Simulation summary

According to r²SCAN+SOC, Mg substituting for W in hexagonal WSi2 (space group P6222) (1 in 9) has a ΔE$_{sub}$ of 2.37 eV.